{"compound": "bare MgO(100)", "system": "reaction Mg* + CH3COOH(g) → Mg(CH3COO)* + H* (on O) at a top Mg atom (originally bonded to 5 O), 1.41 nm² cell", "method": "RPBE//r2SCAN+rVV10", "remark": "not checked against measurements", "ΔE of ligand uptake [eV]": -0.70}
{"compound": "W(110) (clean) vs. a-Ta2O5 (4.7 OH nm⁻²)", "system": "initial uptake of tetrakis(dimethylamido)hafnium after the inhibitor trimethoxy(propyl)silane (100 Pa; a layer with a one-molecule gap in each cell wherever it stays), precursor at 10 Pa", "method": "transition-state theory on rev-vdW-DF2//r2SCAN+rVV10 (no better than guessing on published processes)", "remark": "this method missed its lab check on sticking probabilities; first steps on ideal surfaces, not a film's selectivity; one patch of a glass that a learned potential made; the slab has a lower form; this approach missed its lab check on selectivity; uptake on Ta2O5 may be too high", "log10 of the uptake rate ratio of W(110) to Ta2O5 at 150 °C": 0.0}
{"compound": "CH3CH(CH2)NCHCNC(CH2)CH2 adsorbed on Ni-terminated δ-Ni2Si(100) (axes b < a < c)", "method": "rev-vdW-DF2", "d_min(C–Ni), adsorbate C to surface Ni [Å]": 1.90, "d_min(N–Ni), adsorbate N to surface Ni [Å]": 1.95, "d_min(N–Si), adsorbate N to surface Si [Å]": 1.84, "r_max(C–C), adsorbate-internal bonds [Å]": 1.53, "largest C-N bond length inside the adsorbate [Å]": 1.48}
{"compound": "O vacancy close to the Ge(001)/GeO2 interface", "system": "1.9 Å into the amorphous GeO2 from interface 1, total charge 0, reaction: Ge-Ge + H2 → Ge-H + H-Ge", "method": "HSE06", "remark": "one path at one site in one model; may include a change elsewhere in the stack; not checked against measurements", "E_IS − E(site⁰) − E(H2, gas) [eV]": 0.23, "energy at the top of the minimum-energy path relative to the unreacted neutral site and isolated H2 [eV]": 2.52, "final-state energy, E_FS, with the bare neutral site and H2 in the gas phase as the energy zero [eV]": 0.66}